SiGe (space group P3m1, No. 156), neutral Si-site vacancy, 36 atoms per supercell | r²SCAN (remark: doubtful: the moment doesn't fit the electron count, so bands are partly filled on this k-mesh) | net spin moment of the cell 0.500 μB | largest spin moment on one atom 0.136 μB
ZrO2, (001) surface slab, thickness ≈ 8 Å, Ge substituted for the outermost Zr | PBE | electron affinity 4.5 eV